Simulation summary

amorphous In-Zn oxide (In:Zn = 2:1), Zn atom (bonded to 4 O; 3.11 Å from the defect) at an O vacancy (charge 0; the missing O was bonded to 3 In; nearest metals In at 1.6 Å, In at 2.0 Å, In at 2.4 Å, Zn at 3.1 Å and In at 3.5 Å) | HSE06 on r2SCAN geometries (remark: such values missed their lab check; a learned potential made the glass; the sign means little, as η is near 1) | QCC C_Q for Zn-67 17.4 MHz
amorphous In-Ga-Zn oxide (In:Ga:Zn = 5:1:6), Zn atom (bonded to 5 O; 3.03 Å from the defect) at an O vacancy with one H 3.7 Å away (charge -1; as H on metal; the missing O was bonded to 2 In and 2 Zn; the metals nearest to the vacant site are Zn at 1.8 Å, In at 2.0 Å, Zn at 2.3 Å, In at 2.7 Å and In at 3.4 Å) | r²SCAN (remark: such values missed their lab check; a learned potential made the glass; it may ionize in a larger cell; metals trap two of the electrons, and in HSE06 such forms are almost never as stable as charge +1) | QCC C_Q for Zn-67 18.3 MHz | η (EFG) 0.88
a-Ga-Zn-O (cation ratio Ga:Zn = 1:2), Zn atom (bonded to 4 O; 3.88 Å from the defect) at interstitial H (charge -1; as H on metal; nearest metals Zn at 1.6 Å, Zn at 1.8 Å, Ga at 3.2 Å, Ga at 3.4 Å and Zn at 3.5 Å) | HSE06 on r2SCAN geometries (remark: such values missed their lab check; a learned potential made the glass; usually not the lowest form at this charge; includes a lasting rearrangement of the glass; the sign means little, as η is near 1) | QCC C_Q for Zn-67 11.8 MHz
a-Ga-Zn-O (cation ratio Ga:Zn = 5:1), Zn atom (bonded to 4 O; 3.89 Å from the defect) at an O vacancy (charge 0; the missing O was bonded to 3 Ga; nearest metals Ga at 1.5 Å, Ga at 1.5 Å, Ga at 2.4 Å, Ga at 2.9 Å and Ga at 3.3 Å) | HSE06 on r2SCAN geometries (remark: such values missed their lab check; a learned potential made the glass) | QCC C_Q for Zn-67 17.2 MHz
a-InGaZnO (In:Ga:Zn = 1:1:4), Zn atom (with a share of the trapped electrons; neighbours O at 2.03, 2.06 and 2.06 Å; nearest metal Zn at 2.45 Å; 2.31 Å from the defect) at interstitial H (charge -1; as a hydroxyl; nearest metals Zn at 2.3 Å, Zn at 2.5 Å, Zn at 2.5 Å, Zn at 2.6 Å and Zn at 2.9 Å) | r²SCAN (remark: such values missed their lab check; a learned potential made the glass; metals trap two of the electrons, and in HSE06 such forms are almost never as stable as charge +1; includes a lasting rearrangement of the glass) | QCC C_Q for Zn-67 -13.0 MHz | η (EFG) 0.27
a-InGaZnO (In:Ga:Zn = 2:1:3), Zn atom (bonded to 5 O at 1.95 to 2.41 Å), defect-free, melt-quenched sample 4 | HSE06 on r2SCAN geometries (remark: such values missed their lab check; a learned potential made the glass) | QCC C_Q for Zn-67 17.2 MHz
a-InGaZnO (In:Ga:Zn = 1:3:6), Zn atom (bonded to 4 O; to 5 O without the defect; 3.08 Å from the defect) at an O vacancy holding one H (charge -1; as H on metal; the missing O was bonded to 1 Ga and 3 Zn; nearest metals Zn at 1.7 Å, Ga at 1.8 Å, Zn at 2.1 Å, Zn at 2.1 Å and Ga at 3.4 Å) | r²SCAN (remark: such values missed their lab check; a learned potential made the glass; it may ionize in a larger cell; metals trap two of the electrons, and in HSE06 such forms are almost never as stable as charge +1) | QCC C_Q for Zn-67 22.0 MHz | η (EFG) 0.28
amorphous In-Ga-Zn oxide (In:Ga:Zn = 3:2:1), Zn atom (bonded to 5 O; 3.86 Å from the defect) at an O vacancy (charge +2; the missing O was bonded to 1 In and 2 Ga; nearest metals Ga at 1.7 Å, In at 2.4 Å, Ga at 2.9 Å, Ga at 3.0 Å and In at 3.4 Å) | LAK on r2SCAN geometries (remark: such values missed their lab check; a learned potential made the glass; includes a lasting rearrangement of the glass) | QCC C_Q for Zn-67 21.0 MHz
amorphous Ga-Zn oxide (Ga:Zn = 1:5), Zn atom (bonded to 4 O; 2.43 Å from the defect) at an O vacancy (charge 0; the missing O was bonded to 4 Zn; nearest metals Zn at 1.5 Å, Zn at 1.5 Å, Zn at 1.9 Å, Zn at 2.4 Å and Zn at 3.4 Å) | LAK on r2SCAN geometries (remark: such values missed their lab check; a learned potential made the glass) | QCC C_Q for Zn-67 33.8 MHz
a-Ga-Zn-O (cation ratio Ga:Zn = 2:1), Zn atom (bonded to 5 O; to 4 O without the defect; 3.64 Å from the defect) at an O vacancy (charge 0; the missing O was bonded to 2 Ga and 1 Zn; nearest metals Zn at 1.3 Å, Ga at 1.6 Å, Ga at 2.8 Å, Ga at 3.2 Å and Ga at 3.5 Å) | HSE06 on r2SCAN geometries (remark: such values missed their lab check; a learned potential made the glass; includes a lasting rearrangement of the glass) | QCC C_Q for Zn-67 20.3 MHz
amorphous In-Zn oxide (In:Zn = 1:3), Zn atom (bonded to 4 O; 3.86 Å from the defect) at interstitial H (charge +1; as a hydroxyl; nearest metals Zn at 2.3 Å, Zn at 2.5 Å, In at 2.8 Å, In at 2.8 Å and In at 3.0 Å) | HSE06 on r2SCAN geometries (remark: such values missed their lab check; a learned potential made the glass; includes a lasting rearrangement of the glass) | QCC C_Q for Zn-67 40.7 MHz
a-In-Zn-O (cation ratio In:Zn = 1:5), Zn atom (bonded to 5 O; 3.66 Å from the defect) at an O vacancy (charge 0; the missing O was bonded to 1 In and 3 Zn; nearest metals In at 2.1 Å, Zn at 2.2 Å, Zn at 2.5 Å, Zn at 2.7 Å and Zn at 3.1 Å) | LAK on r2SCAN geometries (remark: such values missed their lab check; a learned potential made the glass; it may ionize in a larger cell) | QCC C_Q for Zn-67 -21.3 MHz
amorphous In-Zn oxide (In:Zn = 1:2), Zn atom (bonded to 4 O; 3.44 Å from the defect) at an O vacancy with one H 2.4 Å away (charge -1; as H on metal; the missing O was bonded to 2 In and 2 Zn; the metals nearest to the vacant site are In at 1.8 Å, Zn at 2.2 Å, In at 2.4 Å, Zn at 2.4 Å and Zn at 3.5 Å) | r²SCAN (remark: such values missed their lab check; a learned potential made the glass; it may ionize in a larger cell; metals trap two of the electrons, and in HSE06 such forms are almost never as stable as charge +1) | QCC C_Q for Zn-67 15.8 MHz | η (EFG) 0.64
a-InGaZnO (In:Ga:Zn = 1:1:2), Zn atom (bonded to 4 O; 3.06 Å from the defect) at an O vacancy (charge +2; the missing O was bonded to 2 Ga and 1 Zn; nearest metals Zn at 2.6 Å, Ga at 2.9 Å, Ga at 3.0 Å, Zn at 3.1 Å and Zn at 3.2 Å) | r²SCAN (remark: such values missed their lab check; a learned potential made the glass; includes a lasting rearrangement of the glass) | QCC C_Q for Zn-67 -14.7 MHz | η (EFG) 0.42
amorphous Ga-Zn oxide (Ga:Zn = 1:1), Zn atom (neighbours O at 1.91, 1.92, 1.99 and 2.13 Å; nearest metal Zn at 2.77 Å; 3.87 Å from the defect) at an O vacancy (charge +2; the missing O was bonded to 3 Ga; nearest metals Ga at 1.8 Å, Ga at 2.2 Å, Ga at 2.5 Å, Zn at 2.9 Å and Zn at 3.8 Å) | HSE06 on r2SCAN geometries (remark: such values missed their lab check; a learned potential made the glass; includes a lasting rearrangement of the glass) | QCC C_Q for Zn-67 23.2 MHz | η (EFG) 0.58
amorphous In-Zn oxide (In:Zn = 5:1), Zn atom (bonded to 4 O at 1.93 to 2.11 Å), defect-free, quenched sample 5 | HSE06 on r2SCAN geometries (remark: such values missed their lab check; a learned potential made the glass) | QCC C_Q for Zn-67 14.0 MHz